Q: What does vdW-DF2 give for Mo2NbPtSe8 (P2/m) (at 2 GPa)?
A: The DOS within ~0.4 eV of E_F is 0.623 states/eV per atom.

Q: What does DFT-PBEsol give for Ca3HfZrO7 (calcium hafnium zirconium oxide) (I4mm)?
A: The calculated bandgap is 3.14 eV.

Q: What does HSE03 give for Se (Pm-3m)?
A: The bulk modulus B_0 is 80 GPa.
Experimentally, Se (P3121) has a bulk modulus of 8.3 GPa (298 K).

Q: What does hybrid DFT (HSE06) give for intermetallic LaYMgAl (P4mm) (on the lattice of LaYAgAl) (remark: doubtful)?
A: The average Fermi velocity is 4.061 10⁵ m/s.

Task: estimate the DFT (r2SCAN) result for intermetallic HfFe4Ag (F-43m).
Answer: formation energy from the elements 0.00 eV/atom

Q: What does DFT (r2SCAN) give for KMg4PAs2 (P4/mmm) (at 1 GPa)?
A: The directionally averaged hole effective mass (harmonic mean) is 0.625 m₀.

Task: estimate the hybrid DFT (HSE06) result for YSeF (P63/mmc).
Answer: formation energy from the elements -3.11 eV/atom

Task: estimate the DFT-PBEsol result for Hg2MgSeTe2 (P3m1) (on the lattice of Hg2CdSeTe2).
Answer: bulk modulus B_0 38 GPa

Q: What does DFT-PBEsol give for In2GaPAs2 (I-4m2) (remark: doubtful: the gap is so narrow that the bands may be crossed or inverted)?
A: The calculated bandgap is 0.04 eV.

Task: estimate the DFT (r2SCAN) result for ordered Cd0.5Zn0.5Te (P-4m2) (+3% uniaxial strain along [110], other dimensions held).
Answer: calculated bandgap 1.19 eV

Q: What does rev-vdW-DF2 give for C26H20N2O4Te4 (C2/c)?
A: The directionally averaged hole effective mass (harmonic mean) is 6.240 m₀.

Task: estimate the DFT-PBEsol result for ordered Cs0.75K0.25O2 (C2).
Answer: average of the 10 shortest interatomic distances from the K site 2.829 Å

Q: What does HSE06@PBE give for KLaSn2O6 (potassium lanthanum tin oxide) (P4/mmm) (-1.2% uniaxial strain along [100])?
A: The calculated direct band gap is 3.833 eV.

Q: What does ωB97X give for MnPt3O8 (manganese platinum oxide) (R-3m)?
A: The calculated bandgap is 7.50 eV.

Q: What does DFT (r2SCAN) give for intermetallic ReMn2Ga (Fm-3m)?
A: The calculated bandgap is 0.00 eV.

Task: estimate the DFT-PBEsol result for Ti2CoNiSi2 (titanium cobalt nickel silicide) (R3m).
Answer: stiffness matrix element C33 207.8 GPa, stiffness matrix element C44 37.67 GPa, ν (Hill average) 0.369, longitudinal wave velocity of the polycrystalline aggregate 6.414 km/s, polycrystalline shear wave velocity 2.920 km/s and θ_D^el 403.6 K

Q: What does MACE-MPA-0 (machine-learned potential) give for intermetallic Ti4Mg3 (I4/mmm)?
A: The stiffness matrix element C44 is 47.40 GPa, the ν (Hill average) is 0.331, the longitudinal wave velocity of the polycrystalline aggregate is 5.651 km/s, the polycrystalline shear wave velocity is 2.842 km/s and the θ_D^el is 354.9 K.

Task: estimate the DFT-PBEsol result for ZnCd5O6 (zinc cadmium oxide) (P31m).
Answer: average volume per atom 15.3 A^3/atom

Task: estimate the rVV10 result for C6Cl2N2S4 (P21/c).
Answer: average electron effective mass 1.41 m₀

Task: estimate the MVS result for TiSnPtSe6 (titanium tin platinum selenide) (R3) (at 1 GPa).
Answer: calculated direct band gap 0.593 eV

Q: What does mBJ give for CdHgZn3Se5 (cadmium mercury zinc selenide) (Imm2) (+3% biaxial strain in the (001) plane, other dimensions held)?
A: The average electron effective mass is 0.17 m₀.

Q: What does DFT-PBEsol give for FeCo3Pd (Imm2)?
A: The DOS within ~0.2 eV of E_F is 0.964 states/eV per atom, the spin polarisation near the Fermi level is -67.36 % and the largest atomic spin magnetic moment is 2.599 Bohr magnetons.

Q: What does MACE-MPA-0 (machine-learned potential) give for CdHgZn3S5 (cadmium mercury zinc sulfide) (R3m) (remark: without LO-TO splitting)?
A: The highest-frequency Γ mode without LO–TO splitting is 314 cm^-1.

Q: What does PBEsol+SOC give for TaMo (Pm-3m)?
A: The DOS within ~0.2 eV of E_F is 0.563 states/eV per atom.